Q: What does PET-MAD-S 1.6 (machine-learned potential) give for Cd3Zn2Te5 (cadmium zinc telluride) (space group Cm, no. 8)?
A: The volume is 32.4 Å³ per atom.

Task: estimate the rVV10 result for a sheet of TaMoS2Te2 (space group Pm) (1 layer).
Answer: calculated band gap 0.00 eV

Q: What does PBEsol give for Ti4Ir2Co intermetallic (space group R-3m, no. 166) (remark: without LO-TO splitting)?
A: The top optical phonon is 274 cm⁻¹.

Task: estimate the rev-vdW-DF2 result for a sheet of HfTaSe (space group P4/nmm) (3 layers).
Answer: work function 4.19 eV

Task: estimate the r2SCAN+SOC result for the (001) face of Mg5Rh6Cu intermetallic (space group Immm, no. 71) (6.5 Å thin film).
Answer: calculated band gap 0.00 eV

Task: estimate the WC result for KNaPtAs2 (potassium sodium platinum arsenide) (space group Cmcm, no. 63) (remark: doubtful: it includes the strain energy of another functional's geometry).
Answer: energy of formation -0.45 eV per atom

Task: estimate the BLYP result for SnGe6SeS4Te2 (space group Imm2) (remark: doubtful: so small a gap may close between the k-points).
Answer: calculated band gap 0.02 eV

Task: estimate the r2SCAN+D3(BJ) result for an As atom occupying a Se lattice site (site 5 of 8) in Ga3AlSe4 (gallium aluminum selenide) (space group P3m1, no. 156) (substitution level 1/24).
Answer: lattice constant a 3.766 Å, lattice constant c 31.84 Å, mean distance from the doped site to its 3 nearest neighbours 2.389 Å and change in volume per atom -0.671 %

Task: estimate the HSEsol result for an ultrathin sheet of SnBr2 (tin bromide) (space group P-3m1, no. 164) (2 monolayers).
Answer: calculated band gap 2.73 eV
Measurements on bulk SnBr2 (Pnma) find a band gap of 3.4 eV.

Q: What does TASK give for a N atom occupying an O lattice site (next to 2 H) in H2FePO5 (space group C2/c, no. 15) (x_N = 10%) (remark: not the ground state; doubtful)?
A: The calculated widest gap near the Fermi level is 0.892 eV.

Q: What does SevenNet-l3i5 (machine-learned potential) give for the (010) face of Cr5MnRh6 intermetallic (space group Cmmm, no. 65) (16.9 Å thin film) (remark: not the ground state)?
A: The surface energy is 1.92 J/m².

Q: What does r2SCAN give for Fe3Pt5CoNi intermetallic (space group Pm, no. 6)?
A: The net moment is 1.47 μB per atom.

Task: estimate the r2SCAN+SOC result for PdAu2Cu4Sn5 intermetallic (space group P3m1, no. 156).
Answer: density of states within about 0.4 eV of the Fermi level 0.396 states/eV per atom

Task: estimate the HSE06 result for a Cd atom occupying a Ga lattice site (4-fold site) in Ba6Ga5N (barium gallium nitride) (space group R-3c, no. 167) (substitution level 1/10).
Answer: substitution energy 0.60 eV

Task: estimate the HSE06 result for the (110) surface of Sr2Ru3O8 (space group C2/m) (5.4 Å film) (remark: doubtful: it includes the strain energy of another functional's geometry).
Answer: surface energy 0.88 J/m²

Task: estimate the N12 result for TiNbCo5Al intermetallic (space group Pmm2, no. 25).
Answer: density of states within about 0.4 eV of the Fermi level 0.865 states/eV per atom

Q: What does HSE06 give for the (0001) face of CuSe2 (copper selenide) (space group P6_3/mmc, no. 194) (9.7 Å thin film) (remark: doubtful: it includes the strain energy of another functional's geometry)?
A: The surface energy is 0.91 J/m².

Q: What does rMS-RPBEl give for an ultrathin sheet of CoSe (cobalt selenide) (space group R-3m, no. 166) (4 monolayers)?
A: The work function is 4.26 eV.

Q: What does PBEsol give for a neutral Ni-on-Ca antisite in CaLaNi4In2 (space group Pmm2) (32-atom cell)?
A: The density of states within about 0.4 eV of the Fermi level is 0.797 states/eV per atom.

Q: What does HSE06 give for the (10-11) face of Ru2Pt3 intermetallic (space group R-3m, no. 166) (7.0 Å thin film)?
A: The work function is 5.23 eV.

Task: estimate the rVV10 result for PdSeO3 (space group C2/m, no. 12).
Answer: energy of formation -0.70 eV per atom

Q: What does vdW-DF-C09 give for a (100) film of VZnGa2 (about 9 Å thick, with Nb for the outermost V)?
A: The net moment is 0.03 μB per atom.

Q: What does r2SCAN give for the (110) face of CaLaCuGa intermetallic (space group F-43m, no. 216) (5.1 Å thin film)?
A: The surface energy is 0.79 J/m².

Task: estimate the HSE12 result for Fe substituting for Pt (next to 12 Pt) in CrPt7 (space group Fm-3m) (14.3% Fe).
Answer: density of states within about 0.4 eV of the Fermi level 0.418 states/eV per atom, spin polarisation near the Fermi level 30.32 %, net spin moment of the cell 9.958 μB and largest spin moment on one atom 3.877 μB